DFT results

collision-limit rate theory on PW6B95-D3(BJ)//ωB97X-D3(BJ) run on the gas-phase abstraction Al(N(CH3)2)3 + Br → Al(CH3NCH2)(N(CH3)2)2 + HBr (remark: no saddle was found, and the real rate may be far lower; the pair may be trapped as a complex) finished: log10 of an upper limit on the rate constant (cm³ molecule⁻¹ s⁻¹) at 100 °C in the high-pressure limit = -9.6, log10 of an upper limit on the rate constant (cm³ molecule⁻¹ s⁻¹) at 200 °C in the high-pressure limit = -9.5, log10 of an upper limit on the rate constant (cm³ molecule⁻¹ s⁻¹) at 300 °C in the high-pressure limit = -9.4, log10 of an upper limit on the rate constant (cm³ molecule⁻¹ s⁻¹) at 400 °C in the high-pressure limit = -9.4
r²SCAN+rVV10 run on initially bare GaAs(110), after adsorbing 4.4 H per nm², 1.35 nm² cell (remark: from a provisional projection) finished: back-bond strength as mean ICOHP before modification, Ga–As bonds that stay intact at surface Ga bonding to 1 added H = -5.45 eV, final-state average ICOHP of the unbroken back bonds to As of surface Ga atoms having 1 added H neighbours = -4.81 eV
RPBE on r²SCAN geometries run on Zr [P6₃/mmc], vacancy-mediated Hf diffusion, substitutional on the Zr site, paired with V_Zr (remark: the same calculation in r2SCAN missed its lab check on differences between solutes) finished: Ea for diffusion, equilibrium cv = 2.89 eV, activation energy of diffusion at a fixed vacancy concentration = 0.84 eV
DFT (r2SCAN) run on amorphous phase of In-Ga-Zn-O with 10:1:1 cation stoichiometry, H atom (neighbours In at 1.98 Å (which has 5 O), In at 2.00 Å (3 O); nearest O at 2.58 and 2.60 Å) at an O vacancy holding one H (charge 0; as H on metal; the missing O was bonded to 4 In; nearest metals In at 1.9 Å, In at 2.0 Å, In at 2.5 Å, In at 2.9 Å and In at 4.1 Å) (remark: a learned potential made the glass; it may ionize in a larger cell; this form is never the stable one in HSE06) finished: atomic s spin population ρs in the PAW sphere = 0.077 electrons